DFT results

MACE-MPA-0 (machine-learned potential) gives BaSr₂La₄O₉ (space group R3) an enthalpy of formation of -3.22 eV/atom. WC predicts that the (100) surface of SnGe4Si (space group I-4m2) (8.2 Å film, hydrogen-capped) has an IP of 4.20 eV. r²SCAN gives Al₂In₄N₅As (space group Cm) an electron band mass of 0.09 m0. r²SCAN predicts that the neutral La vacancy (V(La)) in La₂CdZnAs₂O₂ (space group P4̄m2) (32-atom cell) has a computed largest energy gap near the Fermi level of 1.399 eV and a computed HOMO-LUMO gap of 0.000 eV. LDA+SOC predicts that a BaGa(112̄0) slab (space group P6₃/mmc) (16.8 Å film) has a vacuum work function of 2.87 eV. r²SCAN gives a Nb atom occupying a Ta lattice site (Nb(Ta)) in TiTa₂B₄ (space group Immm) (1 in 10) an electronic DOS in a window of about ±0.4 eV centered on the Fermi energy of 0.183 states/eV per atom. r²SCAN predicts that an Au atom occupying a Cu lattice site (Au(Cu)) in LuCuAs₂ (space group P4/nmm) (1 in 8) has an energy of substitution of 0.58 eV. MACE-MPA-0 (machine-learned potential) gives a Fe₂PdNi₂(100) slab (space group P4/mbm) (6.7 Å film) a surface formation energy of 1.96 J/m². PET-OMAD-S+D3(BJ) (machine-learned potential) gives a neutral Ge interstitial in ZrGe2Si3N8 (space group Cc) (28-atom cell, from the pure elements) an E_form of 2.39 eV. GGA-PBEsol predicts that a neutral In-on-Au antisite (In(Au)) (next to 5 Au, 4 In and 1 Sn) in Au₆In₂Sn (space group C2/m) (27-atom cell) has an electronic DOS in a window of about ±0.4 eV centered on the Fermi energy of 0.337 states/eV per atom. HSE12s gives Na₂BaSiSe₄ (space group I4̄2m) a computed lowest direct band-gap energy E_dir of 3.160 eV and a directionally averaged hole effective mass (harmonic mean) of 0.965 m0. PET-OMat-S (machine-learned potential) predicts that V₃Cr₅ (space group P4/mmm) has a C44 of 47.47 GPa, a polycrystalline Poisson's ratio ν (Hill average) of 0.352, a longitudinal wave velocity of the polycrystalline aggregate of 6.609 km s⁻¹, a transverse elastic wave velocity in the polycrystal of 3.155 km s⁻¹ and a Debye temperature derived from elastic moduli of 459.7 K. optPBE-vdW gives the neutral In vacancy (V(In)) (site 4 of 5) in In₅Ga₂P₅As₂ (space group Imm2) (28-atom cell, from the pure elements) (remark: doubtful: it includes the strain energy of another functional's geometry) an E_form of 3.65 eV. r²SCAN gives YGa₃Cu₄O₈ (space group C2/m) an electron band mass of 0.49 m0. GGA-PBEsol predicts that Mn2Fe3Pt2Ni3 (space group P4mm) (remark: not the ground state) has a lowest zone-centre optic mode frequency (negative when imaginary) of 59.50 cm-1. GGA-PBEsol predicts that a FePt₄Ni₃(100) slab (space group I4/mmm) (9.5 Å film) has a magnetization M of 0.83 μB per atom. r²SCAN gives the neutral Si vacancy (V(Si)) (next to 4 Hf, 4 Si and 1 Ti) in HfTiNbSi₆ (space group Cm) (36-atom cell) an average outward movement of the atoms coordinating the defect site of 0.057 angstrom and a maximum host-atom displacement Δr_max of 0.194 angstrom. GGA-PBEsol gives WTiO₄ (space group Pmc2₁) a Debye temperature derived from elastic moduli of 317.2 K. r²SCAN predicts that a Hf₂ZnN(112̄0) slab (space group R3̄m) (4.8 Å film) has a vacuum work function of 3.70 eV. GGA-PBEsol predicts that an In atom occupying an Al lattice site (In(Al)) in UNi₄Al (space group F4̄3m) (1 in 4) has an electronic DOS in a window of about ±0.4 eV centered on the Fermi energy of 1.703 states/eV per atom. vdW-DF2 predicts that an Y₃Fe₂B₂N₃(100) slab (space group I4/mmm) (5.1 Å film) (remark: doubtful: it includes the strain energy of another functional's geometry) has a surface formation energy of 2.08 J/m². r²SCAN gives TaNb₃Ni₂Si₄ (space group Cm) a transverse elastic wave velocity in the polycrystal of 4.121 km s⁻¹ and a Debye temperature derived from elastic moduli of 563.5 K. GGA-PBEsol gives the (010) surface of SrSnS2 (space group Cm) (5.9 Å film) an IP of 3.72 eV. HSE gives neutral interstitial H (Hᵢ) in SrMg₂Rh₂ (space group I4/mmm) (25-atom cell, from the pure elements) (remark: doubtful: it includes the strain energy of another functional's geometry) an E_form of -0.69 eV.